## intermetallic Fe5Co4Pd (space group No. 83)
DFT (PBEsol) results
length of lattice vector a: 6.373 Å
cell parameter along the c axis: 2.816 Å
ρ: 9.019 g cm⁻³
mean nearest-neighbor separation: 2.435 Å
shortest Pd nearest-neighbour distance: 2.573 Å
maximum distance from Pd to its first-shell neighbors: 2.816 Å

## ordered Mg0.5Zn0.5O (space group No. 8), Cm ordered phase, 56% dissimilar pairs
DFT (PBE) results
length of lattice vector a: 11.88 Å
unit cell dimension b: 3.302 Å
cell parameter along the c axis: 7.747 Å
ρ: 4.116 g cm⁻³
mean nearest-neighbor separation: 1.990 Å
angle β between the conventional lattice vectors a and c: 104.1 degrees

## VOS (space group No. 65), at p = 8 GPa
DFT (PBE) results
length of lattice vector a: 6.413 Å
unit cell dimension b: 8.253 Å
cell parameter along the c axis: 2.880 Å
ρ: 4.314 g cm⁻³
mean nearest-neighbor separation: 2.045 Å
d_avg (V site to first-shell neighbours): 1.926 Å

## intermetallic NiZnSn8 (space group No. 21)
DFT (PBE) results
length of lattice vector a: 6.460 Å
unit cell dimension b: 11.88 Å
cell parameter along the c axis: 6.478 Å
ρ: 7.174 g cm⁻³
mean nearest-neighbor separation: 2.758 Å
shortest Zn nearest-neighbour distance: 2.894 Å

## ordered Cs0.5Na0.5Cl (space group No. 166), biaxially strained by +1.5% in the (0001) plane
DFT (PBE) results
length of lattice vector a: 4.510 Å
cell parameter along the c axis: 22.46 Å
ρ: 2.855 g cm⁻³
mean nearest-neighbor separation: 3.111 Å
shortest Cl nearest-neighbour distance: 3.001 Å
maximum distance from Cl to its first-shell neighbors: 3.001 Å

## HfZrPdPtSi2 (space group No. 26), biaxially strained by +1.6% in the (010) plane
DFT (PBEsol) results
length of lattice vector a: 3.928 Å
unit cell dimension b: 7.451 Å
cell parameter along the c axis: 6.656 Å
ρ: 10.70 g cm⁻³
mean nearest-neighbor separation: 2.565 Å
shortest Pd nearest-neighbour distance: 2.466 Å

## LaLuO3 (lanthanum lutetium oxide) (space group No. 156), biaxially strained by -2% in the (0001) plane
DFT (PBEsol) results
length of lattice vector a: 3.673 Å
cell parameter along the c axis: 6.009 Å
ρ: 8.560 g cm⁻³
mean nearest-neighbor separation: 2.265 Å
shortest La nearest-neighbour distance: 2.298 Å
maximum distance from La to its first-shell neighbors: 2.647 Å

## TiNbMoSi6 (titanium niobium molybdenum silicide) (space group No. 3), biaxially strained by +1.5% in the (001) plane
r2SCAN meta-GGA results
length of lattice vector a: 4.779 Å
unit cell dimension b: 6.604 Å
cell parameter along the c axis: 4.715 Å
ρ: 5.237 g cm⁻³
mean nearest-neighbor separation: 2.565 Å
shortest Ti nearest-neighbour distance: 2.592 Å

## In3GaSe3S (space group P3m1), +2.25% biaxial strain in the (0001) plane
PBE+D3(BJ) results
length of lattice vector a: 4.013 Å
cell parameter along the c axis: 16.20 Å
ρ: 5.020 g cm⁻³
mean nearest-neighbor separation: 2.607 Å
shortest Ga nearest-neighbour distance: 2.554 Å
maximum distance from Ga to its first-shell neighbors: 2.637 Å

## intermetallic ScTaFe4 (space group No. 187), spin-unpolarized
DFT (PBEsol) results
length of lattice vector a: 4.719 Å
cell parameter along the c axis: 7.776 Å
ρ: 9.948 g cm⁻³
mean nearest-neighbor separation: 2.465 Å

## intermetallic TaNb2MoCo8 (space group No. 160)
DFT (PBEsol) results
length of lattice vector a: 4.676 Å
cell parameter along the c axis: 22.92 Å
ρ: 10.72 g cm⁻³
mean nearest-neighbor separation: 2.432 Å
shortest Nb nearest-neighbour distance: 2.652 Å
maximum distance from Nb to its first-shell neighbors: 2.944 Å

## Pb2CdI6 (space group P3m1)
PBE+D3(BJ) results
length of lattice vector a: 4.421 Å
cell parameter along the c axis: 20.96 Å
ρ: 6.030 g cm⁻³
mean nearest-neighbor separation: 3.161 Å